| Crystal | Space group | System | Method | Remark | Result |
|---|---|---|---|---|---|
| WRe3O12 | Pmm2 | - | r²SCAN+rVV10 | doubtful | average DOS within approximately ±0.4 eV of the Fermi level 0.275 states/eV per atom |
| NiAsSe | P2_13 | Te_Se center, 1 in every 8 substituted | DFT-PBE | - | average DOS within approximately ±0.4 eV of the Fermi level 0.498 states/eV per atom |
| RbAlO2 | Pna21 | (010) surface, 11.9 Å film | SevenNet-0 (machine-learned potential) | - | surface energy per unit area 1.06 J m-2 |
| chromium monosilicide | P2_13 | (001) facet, 4.5 Å thick film | DFT-PBEsol | doubtful | average nearest-neighbor distance ⟨d_NN⟩ 2.239 angstrom; film thickness t from the outermost nuclear positions 2.730 angstrom; shortest interatomic contact 2.146 angstrom |
| FeCoNi | P3m1 | - | DFT-PBEsol | - | average DOS within approximately ±0.4 eV of the Fermi level 1.158 states/eV per atom; spin polarization around the Fermi energy -54.74 %; largest on-site spin moment 2.438 μ_B |
| tetradymite-type Bi2SeTe2 | R-3m | sheet, 1 layer | DFT-r2SCAN | - | electron affinity χ 4.47 eV |
| Zn5S3SeTe | Imm2 | - | Stillinger-Weber (force field) | - | bulk modulus K 87 GPa |
| Cd2MnS3 | P3m1 | P_S center (next to 3 Cd and 1 Mn), 1 in every 12 substituted | DFT-PBE | not the ground state | net spin magnetic moment per cell 19 μ_B; largest on-site spin moment 4.070 μ_B |
| zircon-type BNbO4 | - | neutral V_Nb center, 36-atom cell, chemical potentials of the pure elements | SevenNet-l3i5+D3(BJ) (machine-learned potential) | - | ΔE_f 15.87 eV |
| LiAgSe | P21 | - | PET-OMat-S (machine-learned potential) | without LO-TO splitting | highest Γ-point phonon frequency 321 cm-1 |
| SnSiGe2 | Pmm2 | - | SevenNet-l3i5 (machine-learned potential) | - | average volume per atom 25.4 Å³/atom |
| ScAuGe | P63mc | neutral Sc vacancy, 36-atom cell, from the pure elements | DFT (LDA) | doubtful: it includes the strain energy of another functional's geometry | ΔE_f 2.91 eV |